formula & experimental value & functional & ε(0) \\
\hline
diamond (C) & static permittivity 5.7 (cubic) & DFT (PBEsol) & 5.8 \\